DFT results

r2SCAN gives an O atom (bonded to 2 In and 1 Ga; to 2 In, 1 Ga and 1 Zn without the defect; 3.49 Å from the defect) at interstitial H (charge -1; as a hydroxyl; nearest metals Ga at 2.6 Å, Ga at 2.6 Å, Zn at 3.1 Å, Zn at 3.1 Å and Zn at 3.2 Å) in amorphous InGaZnO<sub>4</sub> quenched at 3 K/ps (remark: not checked against measurements; a learned potential made the glass; metals trap two of the electrons, and in HSE06 such forms are almost never as stable as charge +1; includes a lasting rearrangement of the glass; without the cell's charged background, about 0.2 eV higher per unit of positive charge; with the core hole its sign may differ) an O 1s binding energy shift in the initial-state approximation, relative to the O mean in the pristine film of 0.23 eV and an initial-state O 1s core-level shift (CLS) from the same atom's binding energy in the pristine structure of 0.01 eV.